DFT results

bare Cu(111) surface, ordered monolayer of the phosphonic acid C6H7O3P (R-PO(OH)2 → RPO3* + H2, R = phenyl), 3.64 × 10¹⁴ molecules/cm², 1 per cell | r²SCAN+rVV10 on rev-vdW-DF2 geometries (remark: not checked against measurements) | energy of reaction per attached molecule starting from the unfunctionalised substrate and the gas (negative if downhill) -0.88 eV | bare-substrate work function 4.95 eV